According to rev-vdW-DF2//r²SCAN+rVV10, the reaction O-SiMe2(NMe2)* + H2O → O-SiMe(NMe2)(OH)* + CH4 (co-reactant's ligand exchange; following O-H* + SiMe2(NMe2)2 → O-SiMe2(NMe2)* + HNMe2; the grafted Si is bonded to one O of the surface) on α-cristobalite SiO2(101) with 4.9 single silanols per nm² (1.63 nm² cell) (remark: not checked against measurements) has a ΔE_ads before reaction (negative if bound) of -0.69 eV, an energy of reaction between isolated reactants and isolated products of -0.99 eV, a ΔE_rxn from the separated reactants to the separated products, at the most favourable site found of -1.27 eV, an energy change from separated reactants to products still adsorbed on the surface of -1.14 eV and a product desorption energy of 0.16 eV.